Simulation summary

r2SCAN+SOC gives the (311) face of purple gold (AuAl$_2$) (film thickness 5.4 Å) (remark: doubtful) a density of states N(E) averaged over approximately E$_F$ ± 0.2 eV of 0.441 states/eV per atom. GGA-PBEsol gives the (11$\bar{2}$0) face of HfMoN$_2$ (P$\bar{6}$m2, no. 187) (film thickness 4.4 Å) a WF of 3.97 eV. HSE gives manganese-site vanadium in Cu2Sb-type manganese aluminum germanide (P4/nmm, no. 129) (on 1 of 8 sublattice sites) a density of states N(E) averaged over approximately E$_F$ ± 0.4 eV of 0.301 states/eV per atom, a spin polarization near E$_F$ of -18.30 %, a M$_{tot}$ per cell of 22.96 μ_B and a maximum local spin moment of 3.562 μ_B. r²SCAN gives the (100) face of Mg$_2$V$_3$O$_8$ (C2/m, no. 12) (film thickness 9.8 Å) a specific surface energy of 1.21 J m-2. GGA-PBEsol predicts that the (110) face of Pt$_4$NiAu (P4/mmm, no. 123) (film thickness 7.8 Å) has a WF of 5.59 eV. PET-OMAD-S (machine-learned potential) gives CuAl$_8$ (I4/mmm, no. 139) a C$_{44}$ of 36.94 GPa, a ν (Hill average) of 0.307, a polycrystalline longitudinal elastic wave velocity v$_l$ of 6.218 km s⁻¹, a v$_t$ (polycrystal) of 3.279 km s⁻¹ and a Debye characteristic temperature from elastic data of 437.8 K. PET-OMAD-S (machine-learned potential) predicts that the $\mathrm{Se_{N}}$ defect in Ta$_3$Zn$_2$N (P4$_1$32, no. 213) (on 1 of 4 sublattice sites) has a substitution energy of 4.04 eV. r²SCAN predicts that Rh substituting for Nb in Cu3Nb2O8 (P-1) (1 in 4) (remark: not the ground state; doubtful: two programs disagree under PBEsol) has a M$_{tot}$ per cell of 4 μ_B. r2SCAN+rVV10 predicts that a neutral Ca vacancy in Ca2MgZnBi4 (I-4m2) (32-atom cell, from the pure elements) has a defect formation energy of 2.80 eV. GGA-PBEsol predicts that a (100)-oriented film of ZrRh$_2$ (roughly 11 Å in thickness, outermost Rh sites occupied by As) has an average nearest-neighbour interatomic distance of 2.610 Å, an out-of-plane distance between the outermost atoms of 9.591 Å and a substituent–host NN distance in the slab of 2.565 Å. r²SCAN gives a neutral Sn vacancy (site 6 of 6) in Sn6Ge5Si (P3m1) (36-atom cell) a density of states N(E) averaged over approximately E$_F$ ± 0.4 eV of 0.192 states/eV per atom. r²SCAN gives the neutral $\mathrm{V_{Al}}$ defect in AlB$_6$N$_7$ (C2, no. 5) (56-atom cell, chemical potentials of the pure elements) a defect formation energy of 6.67 eV.